Task: estimate the r²SCAN result for Li2Si6O13 [P21/c].
Answer: magnetization M 0.00 μB/atom

Q: What does HSE06+D3 give for GaSn3I3Br2Cl4 [P-3]?
A: The calculated band-gap energy is 2.78 eV.

Task: estimate the r²SCAN result for KNa2Cu2AgP2 [C2/m].
Answer: B0 38 GPa

Q: What does r²SCAN give for the (3 1 -2) surface plane of Zr5CN4 [C2/m]?
A: The workfunction is 2.30 eV.

Task: estimate the r²SCAN result for a neutral N vacancy in Sc3Zr5N8 [R-3m] (N-rich).
Answer: formation energy 3.97 eV

Task: estimate the r²SCAN result for LaNb7O19 [P321].
Answer: calculated band-gap energy 2.64 eV

Task: estimate the r2SCANh result for Ba7CuNb16O48 [P1].
Answer: ΔHf -3.03 eV per atom

Task: estimate the r²SCAN result for CoMoN2 [P63/mmc] (remark: the magnetic order is undecided).
Answer: largest local moment 2.37 μ_B, magnetisation μ0M 0.00 T and magnitude of the spin polarisation of the Fermi-level density of states 0.00 %

Q: What does r²SCAN give for TaRu3 [Pm-3m]?
A: The magnetization M is 0.00 μB/atom.

Q: What does r2SCAN+rVV10 give for Ti4Sb2S11 [P3]?
A: The magnetization M is 0.00 μB/atom.

Q: What does r2SCAN+U give for Ba3Fe2Ta6O21 [C2/c]?
A: The magnetization M is 0.00 μB/atom.

Q: What does r2SCAN+U, at the ground state's structure give for Cs2KLaH6 [Fm-3m]?
A: The estimated depth of the Ce³⁺ 5d level below the conduction band edge is 0.45 eV.